Calculated properties

Crystal  Case  Method  Sphere-integrated magnetic moment on the O after 4.82 fs [Bohr magnetons]  Sphere-integrated magnetic moment on the O after 10.41 fs [Bohr magnetons]  Sphere-integrated magnetic moment on the O after 16.16 fs [Bohr magnetons]  Sphere-integrated magnetic moment on the O after 24.59 fs [Bohr magnetons]  Sphere-integrated magnetic moment on the O after 34.21 fs [Bohr magnetons]  Sphere-integrated magnetic moment on the O after 44.91 fs [Bohr magnetons]
pristine (-111) facet of m-HfO<sub>2</sub>  recoil ejection of O from the surface, single trajectory, topmost O bonded to 2 Hf atoms of the slab and given 10.97 eV of kinetic energy along the outward normal, 1.31 nm² supercell, T = 0 K  r2SCAN molecular dynamics  0.00  0.00  0.63  1.00  1.08  1.16